Simulation summary

Formula & Space group & Case & Functional & Calculated smallest direct gap [eV] \\
\hline
Zn$_5$Se$_2$Te$_3$ & R3m & -2.4% biaxial strain in the (0001) plane & DFT (PBEsol) & 0.478 \\